At the HSEsol level, the (110) surface of CuAuSn [F-43m, cubic] (d_slab = 10.7 Å) shows a calculated band gap of 0.00 eV. According to r2SCAN, CdZn₄Se₄Te [R3m, rhombohedral] has a calculated band gap of 0.24 eV. According to r2SCAN, the (001) surface of Ba₂Sr₂Ca₃ [P-1, triclinic] (d_slab = 17.4 Å) has a calculated band gap of 0.00 eV. According to HISS, the (100) surface of Zr₂N₂O [I4/mmm, tetragonal] (d_slab = 10.0 Å) has a calculated band gap of 3.75 eV. According to HSE06, TaIr₄Al₅ [P4/mmm, tetragonal] has a calculated band gap of 0.00 eV. According to HSE06, the (100) surface of BeZn₄Se₃Te₂ [Imm2, orthorhombic] (d_slab = 8.1 Å) has a calculated band gap of 2.62 eV. According to GW (G0W0@r²SCAN), AgLiCdSiSe₄ [I-4, tetragonal] has a calculated band gap of 2.28 eV. At the HSE06 level, CoPt [P4/nmm, tetragonal] shows a calculated band gap of 0.00 eV. As measured, CoPt (phase not stated) has a band gap of 0 eV (metallic, no gap). According to HSE06, PtAgO₂ [P2/m, monoclinic] has a calculated band gap of 1.66 eV. At the HSE06 level, Hf₃ZrTi₂Ag₆ [Cmm2, orthorhombic] shows a calculated band gap of 0.00 eV. According to r2SCAN, the (110) surface of ordered Mg₀.₅Zn₀.₅S [Pmn2₁, orthorhombic] (d_slab = 10.1 Å) has a calculated band gap of 3.36 eV. At the PBEsol level, double perovskite Ca₂MgWO₆ shows a calculated band gap of 3.43 eV. According to HSE06, NaO [P4₂/mnm, tetragonal] has a calculated band gap of 3.99 eV. According to HISS, the (11-20) surface of IrCo₂NiGa₄ [R-3m, rhombohedral] (d_slab = 4.1 Å) has a calculated band gap of 0.00 eV. According to HSE06, BaSrMgS2Br2 [Cmcm] has a calculated band gap of 3.51 eV. According to r2SCAN, the (11-20) surface of Co₃NiCu₃ [R3m, rhombohedral] (d_slab = 6.2 Å) has a calculated band gap of 0.00 eV.